Calculated properties

optB88-vdW//rev-vdW-DF2 gives the reaction Ru(C2H5)Cp(CO)2(g) + 7 NH3(g) → Ru(s) + 7 HCN(g) + 2 CO(g) + 12 H2(g) (remark: this method missed its lab check, putting depositions too far uphill) an electronic reaction energy of 15.99 eV, a reaction free energy with each gas at 1 bar (200 °C) of 4.81 eV, a reaction free energy with each gas at 1 bar (300 °C) of 3.07 eV and a reaction free energy with each gas at 1 bar (400 °C) of 1.31 eV. RPBE//rev-vdW-DF2 predicts that the reaction Mo((CH3)3CN)2Cl2(g) + 1/2 O2(g) → Mo(s) + 2 CH3C(CH3)NH(g) + 1/2 C2H4(g) + CO(g) + 2 HCl(g) (remark: this method missed its lab check, putting depositions too far uphill) has an electronic reaction energy of 1.69 eV, a reaction free energy with each gas at 1 bar (200 °C) of -1.68 eV, a reaction free energy with each gas at 1 bar (300 °C) of -2.30 eV and a reaction free energy with each gas at 1 bar (400 °C) of -2.92 eV.